the gas-phase ion-pair formation e⁻ + ZnMePh → ZnMe⁺ + Ph⁻ + e⁻ by ωB97M-V//ωB97X-D3(BJ) (remark: not checked against measurements) => thermochemical threshold energy at 0 K 9.69 eV
α-cristobalite SiO2(101) surface with 4.9 single silanol groups per nm², B atom (in BCl2; bonded to 2 Cl, and to O of the surface) of the adsorbed product of the step O-H* + BCl3 → O-BCl2* + HCl, coverage 0.61 per nm² by HSE06 ΔSCF on r2SCAN+rVV10 geometries (remark: not checked against measurements; the product may have lower forms) => core-level B 1s binding-energy shift (relative to B bonded to 3 Cl in gaseous BCl3) -0.74 eV